Calculated properties

At the r2SCAN+rVV10 level, Bi_5 on clean Ge(100)-p(2×2) with buckled dimers (lowest-energy isomer identified, without surface reaction) (remark: this method missed its lab check) shows a binding energy per atom relative to free atoms (positive = bound) of 2.84 eV and a dissociation energy into adsorbed 3-atom and 2-atom clusters of -0.09 eV.